Computed values

| crystal | symmetry | case | functional | Seebeck coefficient at 900 K and an electron concentration of 10¹⁹ cm⁻³ (scattering rate proportional to the DOS) [μV/K] | S (p = 10¹⁹ cm⁻³, T = 900 K, 1/τ ∝ DOS) [μV/K] |
|---|---|---|---|---|---|
| CdGa<sub>4</sub>Sb<sub>4</sub>S | R3m, #160 | temperature: 900, bands: hse06, doping: 19 | Boltzmann transport with scattering in proportion to the density of states (r²SCAN's bands fitted to HSE06's, with spin-orbit coupling) | -68 | 175 |
| CaMg<sub>5</sub>Sb<sub>4</sub> | P-3m1, #164 | temperature: 900, bands: hse06, doping: 19 | Boltzmann transport with scattering in proportion to the density of states (r²SCAN's bands fitted to HSE06's, with spin-orbit coupling) | -381 | 246 |
| Zn<sub>4</sub>(P<sub>2</sub>S<sub>6</sub>)<sub>3</sub> | C2/m, #12 | temperature: 900, bands: hse06, doping: 19 | Boltzmann transport with scattering in proportion to the density of states (r²SCAN's bands fitted to HSE06's, with spin-orbit coupling) | -473 | 469 |
| Al2SiTe | I-42d | temperature: 900, bands: hse06, doping: 19 | Boltzmann transport with scattering in proportion to the density of states (r²SCAN's bands fitted to HSE06's, with spin-orbit coupling) | -372 | 345 |
| Bi3Mo2SbO12 | P1 | temperature: 900, doping: 19 | scattering in proportion to the density of states in r²SCAN with spin-orbit coupling | -473 | 525 |